r²SCAN predicts that an O vacancy with added H and F near the interface of orthorhombic Hf0.5Zr0.5O2(100) on amorphous SiO2 (0.7 Å into the orthorhombic Hf0.5Zr0.5O2 from interface 1) (remark: one site in one model; its depth differs with its charge; the same calculation in HSE06 missed its lab check) has a transition level above valence band of orthorhombic Hf0.5Zr0.5O2 (+2/0) of 3.43 eV and a transition level above valence band of orthorhombic Hf0.5Zr0.5O2 (0/-2) of 4.38 eV.